1. WO3 in P-421m: PET-MAD-S 1.6 (machine-learned potential) energy per atom referenced to the Pm-3m structure -40.53 meV/atom
2. trigonal PtCuAl<sub>3</sub> in P3m1, trigonal, +2% isotropic strain within the (0001) plane: DFT-r2SCAN lowest optical-branch frequency at the BZ center (negative for an imaginary mode) 103.7 cm-1
3. tetragonal Li<sub>2</sub>PbNb<sub>2</sub>O<sub>7</sub> in I4/mmm, tetragonal: DFT-PBE lattice parameter a 3.992 Å, cell length c 18.37 Å, density ρ 5.887 g/cm3, mean nearest-neighbour distance 2.052 Å
4. tetragonal Y<sub>6</sub>AlC<sub>2</sub>Pb in P4/mmm, tetragonal, -1% isotropic strain within the (001) plane: WC V/N 22.3 Å³ per atom
5. tetragonal SiSn in I-4m2, tetragonal, 1.5 GPa: DFT-r2SCAN density of states within about 0.2 eV of the Fermi energy 0.370 states/eV per atom, average v<sub>F</sub> 13.02 10⁵ m/s
6. ScGe2SbS5, sheet, -1% uniaxial strain along a shortest lattice vector: DFT-r2SCAN (remark: doubtful) VBM depth below vacuum 6.59 eV
7. tetragonal Ni<sub>6</sub>GaSi in P4/mmm, tetragonal, uniaxial strain ∥ [110]: +2%: optB88-vdW density of states within about 0.2 eV of the Fermi energy 0.917 states/eV per atom
8. hexagonal InAl<sub>3</sub>C<sub>3</sub> in P-6m2, hexagonal, uniaxial strain ∥ [0001]: -0.5%: DFT (LDA) density of states within about 0.2 eV of the Fermi energy 0.258 states/eV per atom
9. monoclinic ScCu<sub>3</sub>In<sub>2</sub>O<sub>6</sub> in C2/m, monoclinic, uniaxial strain ∥ [100]: -2.25%: DFT-PBE lattice parameter a 11.51 Å, b lattice parameter 3.343 Å, cell length c 9.789 Å, density ρ 5.604 g/cm3, mean nearest-neighbour distance 1.920 Å, minimum distance from Cu to its nearest neighbors 1.829 Å
10. orthorhombic La<sub>2</sub>ZrTiO<sub>7</sub> in Cmc2<sub>1</sub>, orthorhombic, uniaxial strain ∥ [100]: -1%: DFT-PBEsol first-shell Ti bond distance (max.) 2.318 Å, average lateral strain 0.386 %
11. tetragonal Ti<sub>2</sub>RuAl<sub>3</sub> in I-4m2, tetragonal: DFT (LDA) density of states within about 0.4 eV of the Fermi energy 0.548 states/eV per atom
12. rhombohedral LiV<sub>3</sub>Fe<sub>2</sub>O<sub>8</sub> in R3m, rhombohedral: PBE+U lattice parameter a 6.005 Å, cell length c 14.77 Å
13. EuIr2As2 in P3221: PBE+U V/N 21.0 Å³ per atom
14. Ru2IrNiSi8 in R3m, at 15 GPa: PET-OMAD-S (machine-learned potential) V/N 13.4 Å³ per atom
15. trigonal CdHg<sub>2</sub>SeTe<sub>2</sub> in P3m1, trigonal, +5.4% [1-100]/[11-20] shear strain: Stillinger-Weber (force field) strain energy 5.499 meV/atom, shear stress σ<sub>s</sub> 1.009 GPa
16. CeRu2Si2 in I4/mmm: SCAN density of states within about 0.2 eV of the Fermi energy 0.798 states/eV per atom, spin polarization P close to the Fermi level 37.90 %, highest spin moment of any atom 0.723 μB